{"compound": "ZrCl4-adsorbed hydroxylated bixbyite Y2O3 (111) surface, 3.1 bridging OH groups/nm²", "system": "molecular adsorbate, areal density 0.52 nm⁻²", "method": "r²SCAN+rVV10", "remark": "at best metastable, as a reacted form is lower in r2SCAN+rVV10; a bond of the surface opens", "min. d(Cl–Y), adsorbate Cl to surface Y [angstrom]": 2.91, "min. d(Zr–O), adsorbate Zr to surface O [angstrom]": 2.02, "d_min(H···Cl) for O-H···Cl hydrogen bonds donated by the surface [angstrom]": 2.39, "largest-magnitude change in Zr-Cl bond length on adsorption (signed) [angstrom]": 0.288}